Task: estimate the DFT-PBE result for TaNaKAsO6 [F-43m, No. 216].
Answer: ρ 6.003 g/cc, ⟨dNN⟩ 2.047 Å, unit cell dimension a 7.709 Å, average distance d_avg from Na to the 3 nearest atoms 2.726 Å and average distance d_avg from K to the 3 nearest atoms 2.726 Å

Q: What does SevenNet-l3i5 (machine-learned potential) give for the (100) surface plane of ordered Hf0.5Ti0.5O2 [Pmn2_1, No. 31] (5.8 Å thick film)?
A: The specific surface energy is 0.33 J m⁻².

Task: estimate the DFT (r2SCAN) result for TiHfSnSr3O9 [Amm2, No. 38] (remark: doubtful).
Answer: me* 2.18 m_0

Q: What does MACE-MPA-0 (machine-learned potential) give for Al2YGdO6 [R32, No. 155]?
A: The B0 is 193 GPa.

Task: estimate the PBE+D3(BJ) result for ZrTe2 [P-3m1].
Answer: unit cell dimension a 3.875 Å, lattice parameter c 6.540 Å, ρ 6.762 g/cc, ⟨dNN⟩ 2.888 Å and average spacing between adjacent layers 6.540 Å
When it is measured, a = 3.95, c = 6.63 Å (octahedral, metal-rich sample) and the density is 6.38 g/cm³.

Task: estimate the PBE+D3 result for K2Na3Ag3Se4 [Cm] (remark: doubtful: it includes the strain energy of another functional's geometry).
Answer: E_form -0.75 eV atom⁻¹

Q: What does DFT (LDA) give for In incorporated on the Si sublattice (next to 4 Mo, 5 Si and 1 Ta) in Mo2WTaSi8 [Pmmm, No. 47] (12.5% In-doped)?
A: The density of electronic states g(E) within roughly 0.4 eV on either side of the Fermi level is 0.313 states/eV per atom.

Task: estimate the DFT-PBE result for the (010) surface plane of Mo2W2Nb [Cm, No. 8] (6.8 Å thick film).
Answer: theoretical band gap 0.00 eV